Computed values

Calculations on SrOsRuO6 (space group P312) with MACE-MPA-0 (machine-learned potential) yield a V/N of 14.6 A^3/atom.
Calculations on ordered BeS0.5Se0.5 (space group I-42d) (pressure: 4 GPa) with DFT (PBEsol) yield a lowest optical phonon frequency at Γ (imaginary shown as negative) of 156.1 1/cm, an average ε∞ of 5.874, a polarization-averaged long-wavelength refractive index of 2.424 and a birefringence n∥ − n⊥ relative to the optic axis of 0.001.